Computed values

Crystal	Symmetry	Theory	Remark	Result
Y2Co2GeSiC	Cm	r2SCAN	metallic, and in good metals electrons carry most of the heat	bulk over shear modulus 1.59; longitudinal sound speed 6.02 km/s; transverse sound speed 3.52 km/s; mean sound speed 3.90 km/s; Debye temperature 465 K; minimum lattice thermal conductivity 1.2 W/(m K)
Y4Rh2Au	R-3m	r2SCAN	-	unscreened plasma energy of free electrons 4.01 eV; least unscreened plasma energy over polarisations 3.80 eV; lowest plasmon 11.31 eV; plasmonic quality −ε1/ε2 at 633 nm 0.33; sunlight absorbed by an opaque piece 44 %; daylight through a 10 nm film 38 %
W3MoTe2Se4S2	P3m1	r2SCAN+rVV10	-	elastic constant (C11) 195 GPa; elastic constant (C12) 43.7 GPa; elastic constant (C13) 11.4 GPa; elastic constant (C33) 50.1 GPa; elastic constant (C44) 16.0 GPa; elastic constant (C14) -0.1 GPa
Ta2Tc	I4/mmm	r2SCAN	-	states at the Fermi level 0.33 per eV per atom
SmYNBr3	C2/m	r2SCAN+rVV10	-	volume 26 Å³ per atom
LaAg2Al10	Fmmm	r2SCAN	-	colour CIELAB (L*) 90; colour CIELAB (a*) 1; colour CIELAB (b*) 2; colour CIELAB (C*) 2
Hf4CN	Imma	r2SCAN	-	volume 16 Å³ per atom
Cs2LiCeI6	Fm-3m	r2SCAN+U	-	net moment 0.1 μB per atom
Pb2Se5	P1	r2SCAN+rVV10 shifted to the HSE06 gap	-	refractive index at long wavelengths 3.64; electronic permittivity 13.3; refractive index at 589 nm 4.38; birefringence at long wavelengths 0.775; birefringence at 589 nm 1.251; onset of direct absorption at 1 per μm 0.97 eV
NaYbSiO4	Pnma	r2SCAN	-	electrons per atom (filled shells, Yb 5d) 1.2; band centre from the valence band top (filled shells, Yb 5d) -3.15 eV; electrons per atom (filled shells, Yb 4f) 13; band centre from the valence band top (filled shells, Yb 4f) -1.36 eV; electrons per atom (filled shells, Si 3p) 0.9; band centre from the valence band top (filled shells, Si 3p) -4.09 eV
SrCa7Mn6Al2O20	P1	r2SCAN+U	-	nearest neighbours (Al–O) 1.73 Å; nearest neighbours (Mn–O) 1.85 Å; nearest neighbours (Ca–O) 2.26 Å; nearest neighbours (Sr–O) 2.62 Å
DyNiGa4	Cmcm	r2SCAN	-	energy of formation -0.6 eV per atom
Mg5Ag6Ga	Immm	r2SCAN	-	absorption of a small sphere in water (400 to 700 nm) 12 μm²/μm³; absorption of a small sphere in water (700 to 1350 nm) 4.0 μm²/μm³
Y3RhPt2InSn2	Amm2	r2SCAN	-	field gradient Vzz (Rh) 8.37 ×10²¹ V/m²; field gradient's asymmetry (Rh) 0.14; field gradient Vzz (In) -4.29 ×10²¹ V/m²; field gradient's asymmetry (In) 0.48; quadrupole coupling size (In) 80.2 MHz; highest NQR line (In) 13.1 MHz
Cd2Sb3Br	C2/c	r2SCAN+rVV10	-	energy above hull 20 meV/atom; cohesive energy 2.37 eV/atom; density 5.78 g/cm³; formation energy with spin-orbit coupling -0.281 eV/atom
Sc3NbCo4	I4/mmm	r2SCAN	-	magnetisation 0.23 T; spin polarisation at Fermi level 57 %
CaLa6OsI12	R-3	r2SCAN+rVV10	-	log moment slope with log volume 0.12; hydrostatic bulk modulus 17.6 GPa
Fr2MoO2S2	C2/c	r2SCAN+rVV10	-	calculated band gap 2.5 eV
GaHfMoO6	P42nm	r2SCAN+U	-	sizes of spin moments (with spin-orbit coupling, Mo) 0.55 μB
LaCeHgO2	I4mm	r2SCAN	-	permittivity at 633 nm (ε1) 0.71; permittivity at 633 nm (ε2) 4.0
Sr3La2Pt4Zn2	P-3m1	r2SCAN+rVV10	-	resistivity times mean free path along worst axis 45.1 ×10⁻¹⁶ Ω m²
Sc3Ti2NbN6	C2/m	r2SCAN	-	mean Bader charge (Sc) 1.78 e; mean Bader charge (Ti) 1.88 e; mean Bader charge (Nb) 2.00 e; mean Bader charge (N) -1.85 e
Cr2MnRu	Pmmm	r2SCAN	-	absorption of a small sphere in water (400 to 700 nm) 9.9 μm²/μm³; absorption of a small sphere in water (700 to 1350 nm) 4.6 μm²/μm³
Sr2Ni4ZnSb3	P-4m2	r2SCAN	-	states at the Fermi level 0.53 per eV per atom